Calculated properties

With r2SCAN, we obtain for Ba2Nb2O7 [Cmc21, no. 36] (at 600 K) a median speed (heat carriers along the worst direction) of 2.9 km/s and a median lifetime (heat carriers along the worst direction) of 21 ps.

Calculations on Zr3O3N2 [Cm] with r2SCAN yield a strongest Raman line of 641 cm-1, a strongest Raman line percent of area of 12, a strongest Raman line efficiency of 250 ×10⁻⁹ per cm per sr, a total Raman efficiency of 2100 ×10⁻⁹ per cm per sr and a mean electronic permittivity of 5.40.

With r2SCAN+SOC, we obtain for h-tungsten trioxide [P63/mcm, no. 193] a undoped Seebeck coefficient (900 K) of -536 μV/K.

Calculations on electrons in La3Si3Cl2 [C2/m] with r2SCAN+SOC (remark: The undoped crystal's own electrons and holes change the coefficient by 10 μV/K or more up to 10²¹ per cm³ at 300 K, up to 10²¹ at 600 K and up to 10²¹ at 900 K, and the second set's often at heavier doping and lower temperature too. Those values hang on the overlap, and on giving electrons and holes the same relaxation time. r2SCAN can close a real gap. HSE06 gives these bands no gap) yield a Seebeck coefficient at 600 K (doping 1e+18 per cm³) of -17 μV/K, a Seebeck coefficient at 600 K (doping 1e+19 per cm³) of -17 μV/K, a Seebeck coefficient at 600 K (doping 1e+20 per cm³) of -17 μV/K and a Seebeck coefficient at 600 K (doping 1e+21 per cm³) of -16 μV/K.

With r2SCAN+U, we obtain for Mn2ZrF8 [I-4, no. 82] (remark: without LO-TO splitting) a highest zone-center phonon frequency of 596 cm-1.

With HSE06+SOC, we obtain for valence-band holes in AgZn3GaS5 [P1, no. 1] a highest power factor over relaxation time (300 K) of 7.5 ×10¹⁰ W/(m K² s), a highest power factor over relaxation time (600 K) of 19 ×10¹⁰ W/(m K² s) and a highest power factor over relaxation time (900 K) of 25 ×10¹⁰ W/(m K² s).

With r2SCAN+rVV10, we obtain for AgPb2Br5 [C2/c, no. 15] a rms displacement along one axis at 0 K (Ag) of 0.057 Å, a rms displacement along one axis at 0 K (Pb) of 0.047 Å and a rms displacement along one axis at 0 K (Br) of 0.053 Å.

With r2SCAN, we obtain for Ca3Ta2O8 [C2/c, no. 15] a highest phonon frequency of 793 cm-1, a mean phonon frequency of 349 cm-1, a Debye temperature of the mean phonon frequency of 669 K, a widest phonon gap of 0 cm-1, a zero point energy of 64.9 meV/atom and an isochoric specific heat at 298 K of 0.410 J/(g K).

Calculations on Sn(SO4)2·2H2O [P21/c] with r2SCAN+rVV10 yield a mean phonon frequency (Sn) of 198 cm-1, a mean phonon frequency (H) of 1605 cm-1, a mean phonon frequency (S) of 682 cm-1 and a mean phonon frequency (O) of 508 cm-1.

Calculations on half-Heusler TiRhSb with r2SCAN yield a largest longitudinal e of 1.05 C/m², a largest longitudinal d of 8.0 pC/N, a largest shear d of 13.8 pC/N, a size of hydrostatic d of 0.0 pC/N, a largest longitudinal g of 33.1 mV m/N and a largest thickness coupling k2 of 2.0 %.

When GeV4S8 (orthorhombic, Imm2) is measured, the density is 3.953 g/cm³ (4 K, X-ray density). Calculations on GeV4S8 [I-4m2] with r2SCAN yield an energy above hull of 4 meV/atom, a cohesive energy of 4.59 eV/atom and a density of 3.77 g/cm³.

Calculations on CuGeON [Pmc21, no. 26] with r2SCAN yield an isochoric specific heat at 298 K of 0.437 J/(g K).